Q: What does HSE06 on r2SCAN+rVV10 geometries give for a free-standing (110) film of 8 cation layers cut from tetragonal (P42/nmc) Hf0.5Zr0.5O2 (indexed on a 3.6 × 3.6 × 5.2 Å cell, Hf and Zr in alternate planes, with 2 × (O replaced by 2 F) on each face per 26 Å² cell) (remark: not checked against measurements; it may have no barrier to the lower form; only metastable; the k-mesh can miss a band edge)?
A: The IP (surface with the higher vacuum level) is 8.81 eV, the ionization energy (IE) on the side with the lower vacuum energy is 8.73 eV, the higher-vacuum-level-side electron affinity is 3.02 eV, the χ (surface with lower E_vac) is 2.94 eV and the calculated band gap Eg (counting any surface states) is 5.8 eV.

Q: What does r2SCAN+rVV10 give for a free-standing (100) film of 8 cation layers cut from tetragonal (P42/nmc) ZrO2 (indexed on a 3.6 × 3.6 × 5.2 Å cell, with 1 H2O taken up on each face per 37 Å² cell) (remark: not checked against measurements; it may have no barrier to the lower form; sensitive to the arrangement of H; only metastable; the k-mesh can miss a band edge)?
A: The mean IE of the two faces is 6.63 eV, the average electron affinity (EA) of the top and bottom surfaces is 2.17 eV and the calculated band gap Eg (counting any surface states) is 4.5 eV.

Q: What does HSE06 on r2SCAN+rVV10 geometries give for a free-standing (001) film of 6 cation layers cut from monoclinic (P21/c) HfO2 (with 2 × (O replaced by NH) on each face per 26 Å² cell) (remark: not checked against measurements; sensitive to the arrangement of H; the k-mesh can miss a band edge)?
A: The mean IE of the two faces is 6.04 eV, the average electron affinity (EA) of the top and bottom surfaces is 1.58 eV and the calculated band gap Eg (counting any surface states) is 4.5 eV.